First-principles data

Calculations on the reaction O-SiMe2Cl* + O3 → O-SiMeCl(OOOMe)* (oxidant's insertion; following O-H* + SiMe2Cl2 → O-SiMe2Cl* + HCl; the grafted Si is bonded to one O of the surface) on α-cristobalite SiO2(101) surface with a single-silanol density of 4.9 nm⁻² (surface cell area 1.63 nm²) with r²SCAN+rVV10 (remark: not checked against measurements; one determinant describes ozone poorly) yield an Ea from the adsorbed state of 0.79 eV, an apparent barrier referenced to separated reactants of 0.69 eV, a reverse activation barrier Ea(rev) of 3.55 eV and an effective energy barrier (largest climb from any state to any later state on the path) of 0.79 eV.